DFT results

orthorhombic Y4Se3S (Cmmm) / r2SCAN / average volume per atom: 23 Å³ per atom